Simulation summary

Si$_2$H$_6$* → SiH$_3$SiH$_2$* + H*, Ru(10$\bar{1}$5), 2.4 Me-amd nm⁻² precoverage (1.69 nm² cell, Me-amd: N,N'-dimethylacetamidinate) was studied in harmonic transition-state theory on rev-vdW-DF2 (remark: this method missed its lab check on clean surfaces' barriers; an adsorbate has partly split; an adsorbed state may be short-lived; it may split as it lands), where its log10 of the forward rate coefficient in s⁻¹ at 200 °C equals 13.0, its log10 of the forward rate coefficient in s⁻¹ at 300 °C equals 13.1 and its log10 of the forward rate coefficient in s⁻¹ at 400 °C equals 13.1.
Within harmonic transition-state theory on optB88-vdW//rev-vdW-DF2, TiBr$_4$* + H* ⟶ TiBr$_3$* + HBr* over the Si-terminated C54-phase TiSi$_2$(111) slab precovered with 17.6 H atoms per nm² (1.36 nm² cell) (remark: the same calculation in rev-vdW-DF2 missed its lab check on clean surfaces' barriers; the surface itself rearranges; an adsorbed state may be short-lived; the layer has a lower arrangement that the search missed; the barrier may be too high, as the path starts above the reactants' lowest state; the layer rearranges into a higher form than its reference, and a lower one may exist; the search may have missed a lower arrangement of the layer; may include a further rebuilding of the surface; the path's real top is probably higher; only an estimate, as no saddle converged; may be too fast, as any rise to the separated fragments isn't counted) is found to have a log10 k$_{fwd}$ (s⁻¹ per site, unit coverages) at 200 °C of -11.8, a log10 k$_{fwd}$ (s⁻¹ per site, unit coverages) at 300 °C of -7.4 and a log10 k$_{fwd}$ (s⁻¹ per site, unit coverages) at 400 °C of -4.4.
Within harmonic transition-state theory on optB88-vdW//rev-vdW-DF2, the dissociation step Al(N(CH$_3$)$_2$)F$_2$_ads → Al(N(CH$_3$)$_2$)F_ads + F_ads at the Al-terminated (100) facet of NiAl (remark: the same calculation in rev-vdW-DF2 missed its lab check on barriers) is found to have a log10 of the forward rate coefficient in s⁻¹ at 200 °C of 8.1, a log10 of the forward rate coefficient in s⁻¹ at 300 °C of 8.9, a log10 of the forward rate coefficient in s⁻¹ at 400 °C of 9.6, a log10 of the reverse rate coefficient in s⁻¹ per surface site at 300 °C, for unit coverages of the reacting species of 8.9 and a log10 of the reactive uptake coefficient per gas-surface collision at T = 300 °C of 0.0.
AlCl₃* dissociation to AlCl₂* and Cl* on the Al/Ir-terminated IrAl(110) surface at a preadsorbed F coverage of 9.8 nm⁻² (1.02 nm² cell) was studied in harmonic transition-state theory on optB88-vdW//rev-vdW-DF2 (remark: the same calculation in rev-vdW-DF2 missed its lab check on clean surfaces' barriers; the surface itself rearranges; the layer rearranges into a lower form than its reference; an adsorbed state may be short-lived; it may split as it lands; the layer has a lower arrangement that the search missed; counts from the reactant's rearranged layer; the search may have missed a lower arrangement of the layer; may include a further rebuilding of the surface; may be too fast, as any rise to the separated fragments isn't counted), where its log10 of the forward rate coefficient in s⁻¹ at 200 °C equals 11.9, its log10 of the forward rate coefficient in s⁻¹ at 300 °C equals 12.0 and its log10 of the forward rate coefficient in s⁻¹ at 400 °C equals 12.1.
the reaction cyclo[C(CHCH2)CHCHCHCH]* → cyclo[C(CHCH)CHCHCHCH]* + H* on Al/Ru-terminated RuAl(110) was studied in harmonic transition-state theory on rev-vdW-DF2 (remark: this method missed its lab check on barriers), where its log10 of the forward rate coefficient in s⁻¹ at 200 °C equals 11.6, its log10 of the forward rate coefficient in s⁻¹ at 300 °C equals 11.9, its log10 of the forward rate coefficient in s⁻¹ at 400 °C equals 12.1 and its log10 of the reverse rate coefficient in s⁻¹ per surface site at 300 °C, for unit coverages of the reacting species equals 8.9.
Within harmonic transition-state theory on r2SCAN+rVV10//rev-vdW-DF2, the HCOOH* → COOH* + H* reaction on toluene-precovered (1.1 toluene/nm²) Mo(110) (1.75 nm² cell) (remark: the same calculation in rev-vdW-DF2 missed its lab check on clean surfaces' barriers; the barrier may be too high, as the path starts above the reactants' lowest state) is found to have a log10 of the forward rate coefficient in s⁻¹ at 200 °C of 10.9, a log10 of the forward rate coefficient in s⁻¹ at 300 °C of 11.4, a log10 of the forward rate coefficient in s⁻¹ at 400 °C of 11.8 and a log10 of the reverse rate coefficient in s⁻¹ per surface site at 300 °C, for unit coverages of the reacting species of 4.7.
Within harmonic transition-state theory on RPBE//rev-vdW-DF2, the decomposition step of surface-bound cyclic C(O)CCH$_2$CHCCCH$_2$CH$_2$ to cyclic C(O)CCHCHCCCH$_2$CH$_2$ plus adsorbed H on Ir(100) is found to have a log10 of the forward rate coefficient in s⁻¹ at 200 °C of 7.2, a log10 of the forward rate coefficient in s⁻¹ at 300 °C of 8.3, a log10 of the forward rate coefficient in s⁻¹ at 400 °C of 9.1 and a log10 of the reverse rate coefficient in s⁻¹ per surface site at 300 °C, for unit coverages of the reacting species of 6.3.
Within harmonic transition-state theory on optB88-vdW//rev-vdW-DF2, CF$_3$C(O)$_2$CC(CF$_3$)O(ads) → CC(CF$_3$)O(ads) + CF$_3$C(O)O(ads) on Rh(100) (remark: the same calculation in rev-vdW-DF2 missed its lab check on barriers) is found to have a log10 of the forward rate coefficient in s⁻¹ at 200 °C of 6.9, a log10 of the forward rate coefficient in s⁻¹ at 300 °C of 8.1, a log10 of the forward rate coefficient in s⁻¹ at 400 °C of 8.9 and a log10 of the reverse rate coefficient in s⁻¹ per surface site at 300 °C, for unit coverages of the reacting species of 0.2.
Within harmonic transition-state theory on rev-vdW-DF2, the reaction AlCl3* → AlCl2* + Cl* on Al/Sc-terminated Al3Sc(111) precovered with 4.3 N(CH3)2 per nm² (1.16 nm² cell) (remark: this method missed its lab check on clean surfaces' barriers; the layer rearranges into a higher form than its reference, and a lower one may exist; the saddle has no imaginary mode on a rigid slab; the surface itself rearranges; may be too fast, as any rise to the separated fragments isn't counted) is found to have a log10 of the forward rate coefficient in s⁻¹ at 200 °C of 8.4, a log10 of the forward rate coefficient in s⁻¹ at 300 °C of 9.0 and a log10 of the forward rate coefficient in s⁻¹ at 400 °C of 9.4.
Within harmonic transition-state theory on r2SCAN+rVV10//rev-vdW-DF2, the reaction Mo((CH3)3CN)2(N(CH3)2)* → Mo((CH3)3CN)2* + N(CH3)2* on Mo/Si-terminated tetragonal MoSi2(110) (remark: the same calculation in rev-vdW-DF2 missed its lab check on barriers) is found to have a log10 of the forward rate coefficient in s⁻¹ at 200 °C of 8.0, a log10 of the forward rate coefficient in s⁻¹ at 300 °C of 8.9, a log10 of the forward rate coefficient in s⁻¹ at 400 °C of 9.6 and a log10 of the reverse rate coefficient in s⁻¹ per surface site at 300 °C, for unit coverages of the reacting species of 6.1.
the reaction Al(C2H5)* + H* → Al* + C2H6* on Al/Cu-terminated η2-CuAl(001) (axes b < c < a) was studied in harmonic transition-state theory on RPBE//rev-vdW-DF2 (remark: a lower minimum lies just before the saddle), where its log10 k$_{fwd}$ (s⁻¹ per site, unit coverages) at 200 °C equals -1.5, its log10 k$_{fwd}$ (s⁻¹ per site, unit coverages) at 300 °C equals 1.0 and its log10 k$_{fwd}$ (s⁻¹ per site, unit coverages) at 400 °C equals 2.7.
Within harmonic transition-state theory on RPBE//rev-vdW-DF2, the PtF$_6$* + B* → PtF$_5$* + BF* step on the (111) surface of Pt is found to have a log10 k$_{fwd}$ (s⁻¹ per site, unit coverages) at 200 °C of 9.0, a log10 k$_{fwd}$ (s⁻¹ per site, unit coverages) at 300 °C of 9.6, a log10 k$_{fwd}$ (s⁻¹ per site, unit coverages) at 400 °C of 10.1 and a log10 of the reverse rate coefficient in s⁻¹ per surface site at 300 °C, for unit coverages of the reacting species of -15.6.
Within harmonic transition-state theory on RPBE//rev-vdW-DF2, the reaction Sc(N(CH3)2)2* → Sc(N(CH3)2)* + N(CH3)2* on Sc/Si-terminated ScSi(010) (axes c < a < b) (remark: the saddle has no imaginary mode on a rigid slab) is found to have a log10 of the forward rate coefficient in s⁻¹ at 200 °C of 1.5, a log10 of the forward rate coefficient in s⁻¹ at 300 °C of 3.6, a log10 of the forward rate coefficient in s⁻¹ at 400 °C of 5.1 and a log10 of the reverse rate coefficient in s⁻¹ per surface site at 300 °C, for unit coverages of the reacting species of 9.1.
the reaction AlH(iPr-amd)* → Al(iPr-amd)* + H* on Al/Cu-terminated θ-CuAl2(101) (iPr-amd: N,N'-diisopropylacetamidinate) was studied in harmonic transition-state theory on RPBE//rev-vdW-DF2, where its log10 of the forward rate coefficient in s⁻¹ at 200 °C equals 9.1, its log10 of the forward rate coefficient in s⁻¹ at 300 °C equals 9.8, its log10 of the forward rate coefficient in s⁻¹ at 400 °C equals 10.3 and its log10 of the reverse rate coefficient in s⁻¹ per surface site at 300 °C, for unit coverages of the reacting species equals 9.9.
the reaction NiH(tmeda)Cl* + H* → Ni(tmeda)Cl* + H2* on Al-terminated Ni2Al3(10-11) (tmeda: tetramethylethylenediamine) was studied in harmonic transition-state theory on r2SCAN+rVV10//rev-vdW-DF2 (remark: the same calculation in rev-vdW-DF2 missed its lab check on barriers), where its log10 k$_{fwd}$ (s⁻¹ per site, unit coverages) at 200 °C equals -1.9, its log10 k$_{fwd}$ (s⁻¹ per site, unit coverages) at 300 °C equals 0.8, its log10 k$_{fwd}$ (s⁻¹ per site, unit coverages) at 400 °C equals 2.7 and its log10 of the reverse rate coefficient in s⁻¹ per surface site at 300 °C, for unit coverages of the reacting species equals 5.6.
Within harmonic transition-state theory on RPBE//rev-vdW-DF2, the surface reaction Ta(CH$_3$)$_2$(NH$_2$)Cl$_2$(ads) + H(ads) → Ta(CH$_3$)(NH$_2$)Cl$_2$(ads) + CH$_4$(ads) on N-terminated ε-TaN(10$\bar{1}$1) (remark: a bond is so stretched that an adsorbate may be little more than its pieces; the barrier may be far too high, as the path may not begin at the reactant's lowest pose) is found to have a log10 k$_{fwd}$ (s⁻¹ per site, unit coverages) at 200 °C of -0.1, a log10 k$_{fwd}$ (s⁻¹ per site, unit coverages) at 300 °C of 2.3 and a log10 k$_{fwd}$ (s⁻¹ per site, unit coverages) at 400 °C of 4.0.
Within harmonic transition-state theory on r2SCAN+rVV10//rev-vdW-DF2, the reaction Ni(acac)2* → Ni(acac)* + acac* on Ni/Si-terminated NiSi(111) precovered with 7.8 Ni per nm² (1.54 nm² cell, acac: acetylacetonate) (remark: the same calculation in rev-vdW-DF2 missed its lab check on clean surfaces' barriers; the surface itself rearranges; DFT didn't follow the whole path; may be too fast, as any rise to the separated fragments isn't counted) is found to have a log10 of the forward rate coefficient in s⁻¹ at 200 °C of 0.8, a log10 of the forward rate coefficient in s⁻¹ at 300 °C of 3.0, a log10 of the forward rate coefficient in s⁻¹ at 400 °C of 4.6 and a log10 of the reactive uptake coefficient per gas-surface collision at T = 300 °C of 0.0.
the reaction SiBr2Cl* → SiBrCl* + Br* on Si-terminated HfSi(210) (axes b < c < a) was studied in harmonic transition-state theory on RPBE//rev-vdW-DF2, where its log10 of the forward rate coefficient in s⁻¹ at 200 °C equals 12.0, its log10 of the forward rate coefficient in s⁻¹ at 300 °C equals 12.1, its log10 of the forward rate coefficient in s⁻¹ at 400 °C equals 12.2 and its log10 of the reverse rate coefficient in s⁻¹ per surface site at 300 °C, for unit coverages of the reacting species equals 9.7.
SiH$_3$CH$_3$(ads) → CH$_3$(ads) + SiH$_3$(ads) on NbSi$_2$(10$\bar{1}$2) (Si termination, Cl precoverage 9.1 nm⁻²) (1.53 nm² cell) was studied in harmonic transition-state theory on r2SCAN+rVV10//rev-vdW-DF2 (remark: the same calculation in rev-vdW-DF2 missed its lab check on clean surfaces' barriers; the surface itself rearranges; an adsorbed state may be short-lived; the layer has a lower arrangement that the search missed; the layer rearranges into a lower form than its reference; the search may have missed a lower arrangement of the layer; may include a further rebuilding of the surface; only an estimate, as no saddle converged), where its log10 of the forward rate coefficient in s⁻¹ at 200 °C equals -4.6, its log10 of the forward rate coefficient in s⁻¹ at 300 °C equals -2.1 and its log10 of the forward rate coefficient in s⁻¹ at 400 °C equals -0.4.
Within harmonic transition-state theory on rev-vdW-DF2, the reaction Si3H8* → SiH3SiH2* + SiH3* on Si-terminated tetragonal WSi2(112) precovered with 4.0 N(CH3)2 per nm² (1.24 nm² cell) (remark: this method missed its lab check on clean surfaces' barriers) is found to have a log10 of the forward rate coefficient in s⁻¹ at 200 °C of -8.0, a log10 of the forward rate coefficient in s⁻¹ at 300 °C of -4.7, a log10 of the forward rate coefficient in s⁻¹ at 400 °C of -2.5, a log10 of the reverse rate coefficient in s⁻¹ per surface site at 300 °C, for unit coverages of the reacting species of -8.0 and a log10 of the reactive sticking coefficient at 300 °C, neglecting site blocking by the layer of -17.9.